Simulation summary

- low-density a-InGaZnO$_4$ model with ρ = 5.24 g·cm⁻³, In atom (bonded to 4 O; to 5 O without the defect; 3.16 Å from the defect) at an O vacancy (charge +2; the missing O was bonded to 3 In and 1 Zn; nearest metals In at 2.4 Å, In at 2.6 Å, Zn at 2.8 Å, In at 3.2 Å and Zn at 3.3 Å): LAK on r2SCAN geometries (remark: such values missed their lab check, which had only other elements; a learned potential made the glass; includes a lasting rearrangement of the glass) C_Q(¹¹⁵In) 202 MHz
- acetylacetone (enol) adsorbed on amorphous Al2O3 with 7.2 OH per nm², molecularly adsorbed at 0.90 per nm²: r2SCAN+rVV10 (remark: one small patch, and a learned potential made the glass; the surface is metastable, as it has a lower form) q$_{ads}$ (Bader, net) -0.01 e, adsorbate-induced shift of the vacuum level -0.79 eV
- adsorbate-free Cu(111) against model SiOCH (methylated a-SiO$_2$, 2.8 Si-bound CH$_3$ and 1.4 OH per square nanometre), initial uptake of pentakis(dimethylamido)tantalum after the inhibitor butanethiol (100 Pa; a layer with a one-molecule gap in each cell wherever it stays), p$_{precursor}$ = 10 Pa: transition-state theory on r2SCAN+rVV10 (no better than guessing on published processes) (remark: this method missed its lab check on sticking probabilities; first steps on ideal surfaces, not a film's selectivity; one patch of a glass that a learned potential made; the limits are for a further step that takes 1 s or no time; the slab may have a lower form; this approach missed its lab check on selectivity; uptake on Cu(111) is rough) log10 uptake-rate ratio, Cu(111) over SiOCH, at 150 °C (lower bound) -41.9, log10 uptake-rate ratio, Cu(111) over SiOCH, at 250 °C (lower bound) -35.0, upper estimate of log10 of the uptake rate on Cu(111) relative to SiOCH at 150 °C -35.8, upper estimate of log10 of the uptake rate on Cu(111) relative to SiOCH at 250 °C -30.0
- monoclinic HfO$_2$, pair made of an interstitial H atom and an interstitial H atom, charge 0, C1 symmetry, atom: the other of the defect's two H, with 1 H and 2 Hf as neighbours: r2SCAN single-atom spring constant k$_{max}$ along the stiffest direction with all other atoms clamped 34.8 eV/Å², on-site force constant along the intermediate principal axis (all other atoms fixed) 5.59 eV/Å², on-site force constant along the softest direction (all other atoms fixed) 1.54 eV/Å², H − D isotopic difference in harmonic zero-point vibrational energy (ZPVE) 77 meV
- surface decomposition of CH$_4$* to CH$_3$* + H* on the Si termination of NiSi$_2$(111): rev-vdW-DF2 (remark: this method missed its lab check) forward activation barrier from the adsorbed reactant 1.62 eV, apparent activation energy relative to the gas-phase reactant 1.50 eV
- CH$_3$CCH adsorbed on the Hf/N-terminated HfN(100) surface: RPBE//rev-vdW-DF2 (remark: the same calculation in rev-vdW-DF2 missed its lab check on binding energies; the program warned about an electronic state) harmonic Gibbs free energy of adsorption at 10 Pa and 200 °C 0.02 eV, harmonic Gibbs free energy of adsorption at 10 Pa and 300 °C 0.28 eV, harmonic Gibbs free energy of adsorption at 10 Pa and 400 °C 0.52 eV
- 4H-SiC, pair made of a substitutional P impurity at the C site and a C vacancy, 4H polytype, charge +2, spin 1/2, on the quasi-cubic site of C and the quasi-cubic site of C, about C1 symmetry, nucleus: C with 4 Si at 1.85 to 1.90 Å, 3.68 Å from the atom with the most spin, mean of 2 alike: r2SCAN on HSE06 geometries (remark: in a test radical the isotropic part was over 25% off the all-electron value) ¹³C Fermi contact term a 17.1 MHz, axial component b of the carbon-13 hyperfine tensor (A∥ = a + 2b) 2.97 MHz
- amorphous indium-zinc oxide (1:3 In:Zn), Zn atom (bonded to 4 O; 2.60 Å from the defect) at interstitial H (charge -1; as a hydroxyl; nearest metals Zn at 2.4 Å, Zn at 2.5 Å, Zn at 2.6 Å, Zn at 2.6 Å and Zn at 2.7 Å): r2SCAN (remark: not checked against measurements; a learned potential made the glass; it may ionize in a larger cell; metals trap two of the electrons, and in HSE06 such forms are almost never as stable as charge +1; without the cell's charged background, about 0.2 eV higher per unit of positive charge; with the core hole its sign may differ) Zn 1s binding energy shift in the initial-state approximation, relative to the Zn mean in the pristine film 0.50 eV, defect-induced initial-state shift in the Zn 1s binding energy of the same atom 0.41 eV
- hfac ligand transfer from SiHOC(CF$_3$)(CHC(CF$_3$)(O))* to the Ir(211) surface to give SiH*, hfac: hexafluoroacetylacetonate: RPBE//rev-vdW-DF2 (remark: not checked against measurements) reaction energy at infinite separation of the adsorbed species -0.99 eV
- H interstitial in amorphous In-Ga-Zn-O (In:Ga:Zn = 2:1:2), sample average, E$_F$ set to the CBM, μ = ½E(H$_2$): HSE06 (remark: a learned potential made the glass; not checked against measurements) formation energy at the most stable site in charge state +1 -1.30 eV, defect formation energy at the lowest-energy site (q = -1, only the hydride counted for q = -1) 0.85 eV
- Si(100)(2×1)-F, one F atop each dimer atom, etch step (*Si)2(*SiF)SiF → the surface without it + SiF2(g) (SiF2 leaving, with its neighbour's F), surface unit cell of 1.18 nm²: rev-vdW-DF2//r2SCAN+rVV10 (remark: not checked against measurements) ΔE$_{rxn}$ (separated products, best site found) 4.13 eV
- wurtzite AlN (P6$_3$mc, No. 186), interstitial K atom: DD-RSH-CAM (remark: this charge state isn't settled) distance between K and its nearest neighbor N in the +1 charge state 2.16 Å, distance between K and its nearest neighbor N in the -1 charge state 2.24 Å
- a-SiO$_2$ with a surface OH coverage of 4.1 per nm², reaction O-H* + MoOF4 → O-MoOF3* + HF at a full inhibitor layer of (dimethylamino)trimethylsilane (bound by SiMe3(NMe2) + H* → SiC3H9* + C2H7N; 2.8 per nm²), 10 Pa gas pressure, 1.45 nm² cell: transition-state theory on rev-vdW-DF2//r2SCAN+rVV10 (remark: not checked against measurements; an unconfirmed saddle; one patch of a glass that a learned potential made; the slab has a lower form; with estimated vibrations) log10 k$_{fwd}$ (k$_{fwd}$ in s⁻¹, adsorbed reactant) at 400 °C -0.2
- clean MgO(100), surface Mg atom (bonded to 5 O, and to O of the adsorbate; level with the adsorbate-free surface's top heavy atom) beside intact adsorbed H2O, θ = 0.71 nm⁻²: r2SCAN ΔSCF on r2SCAN+rVV10 geometries (remark: its calibration, in a metal, may not carry over) Mg 2p3/2 XPS binding energy referred to the vacuum level of the surface before adsorption and calibrated to a single measured peak 53.74 eV
- pristine W(110), tetrakis(dimethylamido)hafnium adsorbed on a full inhibitor layer of bis(dimethylamino)dimethylsilane (bound by SiMe2(NMe2)2 → SiC4H12N* + C2H6N*; 1.3 per nm²), 1.48 nm² surface unit cell: transition-state theory on optB88-vdW//r2SCAN+rVV10 (remark: not checked against measurements; with estimated vibrations) k$_B$ T² d ln k$_{des}$/dT for molecular desorption at 250 °C 0.81 eV, 150 °C rate constant for desorption as the intact molecule, as log10(k/s⁻¹) 9.4, 250 °C rate constant for desorption as the intact molecule, as log10(k/s⁻¹) 11.3, 350 °C rate constant for desorption as the intact molecule, as log10(k/s⁻¹) 12.5
- wurtzite-structure Al$_{0.83}$Sc$_{0.17}$N with 12.5% of its cation sites occupied by La, zero stress, one Al$_{34}$Sc$_8$La$_6$N$_{48}$ special quasirandom structure (SQS), single-domain: HSE06 (remark: not checked against measurements) C11 254 GPa, C12 133 GPa, C13 114 GPa, C33 235 GPa, C44 80 GPa